| Crystal | Space group | Case | Functional | Remark | Result |
|---|---|---|---|---|---|
| orthorhombic Pb4 Pd1 | Ccce, orthorhombic | uniaxial [010] strain of +1% | EAM (force field) | - | energy difference ΔE with respect to the unstrained lattice 0.077 meV atom⁻¹; σ (uniaxial, tension positive) 0.093 GPa |
| monoclinic ordered PtSSe₀.₅Te₀.₅ | Cm, monoclinic | uniaxial [100] strain of -3% | PET-OMat-S (machine-learned potential) | doubtful: it relaxed to a cell whose proportions differ from the given one's by over 8% | energy difference ΔE with respect to the unstrained lattice 1.308 meV atom⁻¹; σ (uniaxial, tension positive) -0.660 GPa |
| trigonal Cd2 Hg1 S2 Se1 | P3m1, trigonal | +1.6% equibiaxial strain in (0001) | PBE | - | energy difference ΔE with respect to the unstrained lattice 3.295 meV atom⁻¹; mean in-plane stress (negative in compression) 1.299 GPa |
| Hf2 Se6 Zr1 | - | isolated sheet, strained -3% along both in-plane axes | PBEsol | - | energy difference ΔE with respect to the unstrained lattice 19.61 meV atom⁻¹; mean in-plane 2D stress (positive = tensile) -2.046 N/m |
| As1 Ga1 P2 | - | isolated sheet, -0.75% uniaxial strain along the shortest lattice vector | PBEsol | - | energy difference ΔE with respect to the unstrained lattice 0.438 meV atom⁻¹; σ_2D (uniaxial, tensile positive) -0.590 N/m |
| rock-salt ScN | Fm3̄m, cubic | +2% equibiaxial strain in (001) | PBE | - | energy difference ΔE with respect to the unstrained lattice 11.16 meV atom⁻¹; mean in-plane stress (negative in compression) 7.623 GPa |
| rhombohedral ordered Ge₀.₂Si₀.₈ | R3m, rhombohedral | uniaxial [0001] strain of +3% | PBEsol | - | energy difference ΔE with respect to the unstrained lattice 9.673 meV atom⁻¹; σ (uniaxial, tension positive) 5.002 GPa |
| WNbTe4 | - | sheet, -1% biaxial strain in its plane | CHGNet 0.3.0 (machine-learned potential) | - | energy difference ΔE with respect to the unstrained lattice 0.806 meV atom⁻¹; mean in-plane 2D stress (positive = tensile) -0.331 N/m |
| trigonal N3 Nb1 Ta2 | P3, trigonal | uniaxial [112̄0] strain of -2.4% | r2SCAN | - | energy difference ΔE with respect to the unstrained lattice 9.563 meV atom⁻¹; σ (uniaxial, tension positive) -10.79 GPa |
| orthorhombic Bi1 O6 Pb2 Ta1 | Amm2, orthorhombic | -3% equibiaxial strain in (100) | PET-OMat-S (machine-learned potential) | - | energy difference ΔE with respect to the unstrained lattice 6.859 meV atom⁻¹; mean in-plane stress (negative in compression) -2.196 GPa |
| Re2N3F3 | C2 | +1.5% uniaxial strain along [001] | PBEsol | - | energy difference ΔE with respect to the unstrained lattice 1.004 meV atom⁻¹; σ (uniaxial, tension positive) 1.979 GPa |
| hexagonal C1 In1 Sc1 Ti1 | P6̄m2, hexagonal | +1.8% shear, axes [0001] and [112̄0] | PET-OMat-S (machine-learned potential) | - | energy difference ΔE with respect to the unstrained lattice 0.885 meV atom⁻¹; τ_shear 0.940 GPa |
| trigonal ordered In₀.₇₅Ga₁.₂₅NAs | P3m1, trigonal | uniaxial [11̄00] strain of -0.75% | PET-MAD-S 1.6 (machine-learned potential) | - | energy difference ΔE with respect to the unstrained lattice 0.281 meV atom⁻¹; σ (uniaxial, tension positive) -0.675 GPa |
| wurtzite BAs | P63mc | -2.4% biaxial strain in the (0001) plane | r2SCAN | - | energy difference ΔE with respect to the unstrained lattice 21.20 meV atom⁻¹; mean in-plane stress (negative in compression) -10.72 GPa |
| rhombohedral ordered ZnSn₀.₅Ge₀.₅O₃ | R3, rhombohedral | +1% equibiaxial strain in (0001) | PET-OMAD-S (machine-learned potential) | - | energy difference ΔE with respect to the unstrained lattice 2.473 meV atom⁻¹; mean in-plane stress (negative in compression) 3.744 GPa |
| AuBe5-type HfNi₅ | - | +4.5% shear, axes [110] and [001] | SevenNet-0 (machine-learned potential) | - | energy difference ΔE with respect to the unstrained lattice 6.102 meV atom⁻¹; τ_shear 3.522 GPa |
| MgSnGe2Sb4 | Cm | +3% uniaxial strain along [010], other dimensions held | PBE | doubtful | energy difference ΔE with respect to the unstrained lattice 6.145 meV atom⁻¹ |
| monoclinic Ga4 N6 Sc1 Y1 | Cm, monoclinic | +1.2% equibiaxial strain in (001) | MACE-MPA-0 (machine-learned potential) | - | energy difference ΔE with respect to the unstrained lattice 2.750 meV atom⁻¹; mean in-plane stress (negative in compression) 2.773 GPa |
| WCl6 | Im-3m | +1% biaxial strain in the (001) plane | r2SCAN+rVV10 | - | energy difference ΔE with respect to the unstrained lattice 0.018 meV atom⁻¹; mean in-plane stress (negative in compression) 0.217 GPa |
| orthorhombic ordered Ta₀.₇₅Nb₀.₂₅C | Cmmm, orthorhombic | uniaxial [001] strain of +3%, laterally clamped | PBE | doubtful | energy difference ΔE with respect to the unstrained lattice 17.78 meV atom⁻¹ |
| tetragonal Hg1 P1 Pt5 | P4/mmm, tetragonal | (001) plane strained biaxially by +3.6%, remaining dimensions unchanged | SevenNet-l3i5 (machine-learned potential) | - | energy difference ΔE with respect to the unstrained lattice 52.02 meV atom⁻¹; mean in-plane stress (negative in compression) 12.77 GPa |
| cubic CsHgCl3 | Pm-3m | -1.5% uniaxial strain along [110] | PBE | - | energy difference ΔE with respect to the unstrained lattice 0.563 meV atom⁻¹; σ (uniaxial, tension positive) -0.376 GPa |
| matlockite-type NdOCl | - | uniaxial [100] strain of +0.5% | PET-OMat-S (machine-learned potential) | - | energy difference ΔE with respect to the unstrained lattice 0.107 meV atom⁻¹; σ (uniaxial, tension positive) 0.434 GPa |
| monoclinic Mg1 O3 Si1 | C2/m, monoclinic | -3% equibiaxial strain in (100) | MACE-MPA-0 (machine-learned potential) | - | energy difference ΔE with respect to the unstrained lattice 17.60 meV atom⁻¹; mean in-plane stress (negative in compression) -8.085 GPa |
| hexagonal ordered Ge₀.₇₅Si₀.₂₅ | P6̄m2, hexagonal | uniaxial [0001] strain of -2% | PBEsol | - | energy difference ΔE with respect to the unstrained lattice 4.472 meV atom⁻¹; σ (uniaxial, tension positive) -3.234 GPa |
| trigonal Ge2 Si1 | P3m1, trigonal | uniaxial [112̄0] strain of -1.5% | GFN1-xTB (tight binding) | - | energy difference ΔE with respect to the unstrained lattice 1.774 meV atom⁻¹; σ (uniaxial, tension positive) -1.613 GPa |
| rhombohedral Al1 Bi1 Fe2 O6 | R3, rhombohedral | uniaxial [0001] strain of +3% | PET-OMat-S (machine-learned potential) | - | energy difference ΔE with respect to the unstrained lattice 5.119 meV atom⁻¹; σ (uniaxial, tension positive) 4.655 GPa |
| orthorhombic ordered In₀.₇₅Al₀.₂₅P₀.₇₅As₀.₂₅ | Aem2, orthorhombic | uniaxial [010] strain of +0.5% | SevenNet-0 (machine-learned potential) | - | energy difference ΔE with respect to the unstrained lattice 0.146 meV atom⁻¹; σ (uniaxial, tension positive) 0.360 GPa |
| WSSe | - | sheet, +1.5% uniaxial strain along a shortest lattice vector | GFN1-xTB (tight binding) | - | energy difference ΔE with respect to the unstrained lattice 2.253 meV atom⁻¹; σ_2D (uniaxial, tensile positive) 1.542 N/m |
| rhombohedral ordered Mg₀.₅Zn₀.₅Se | R3m, rhombohedral | uniaxial [112̄0] strain of +1.5% | PBEsol | - | energy difference ΔE with respect to the unstrained lattice 0.952 meV atom⁻¹; σ (uniaxial, tension positive) 0.835 GPa |
| trigonal C2 Si1 | P3̄m1, trigonal | -0.5% equibiaxial strain in (0001) | optB86b-vdW | - | energy difference ΔE with respect to the unstrained lattice 0.845 meV atom⁻¹; mean in-plane stress (negative in compression) -2.873 GPa |
| WMo | Cmmm | -3% biaxial strain in the (001) plane | PET-OMat-S (machine-learned potential) | - | energy difference ΔE with respect to the unstrained lattice 45.93 meV atom⁻¹; mean in-plane stress (negative in compression) -16.29 GPa |